Ba2AgGa [R3m]
functional: DFT (r2SCAN)
remark: doubtful
mean Fermi velocity: 2.921 10⁵ m/s

VTaNbIr [F-43m]
functional: DFT-PBEsol
remark: doubtful
mean Fermi velocity: 2.712 10⁵ m/s

Ba2SrNa [F-43m], on the lattice of Ba2SrCa
functional: AM05+SOC
remark: doubtful
mean Fermi velocity: 2.399 10⁵ m/s

AgAuIn2 [Amm2]
functional: r2SCAN+SOC
remark: doubtful
mean Fermi velocity: 11.46 10⁵ m/s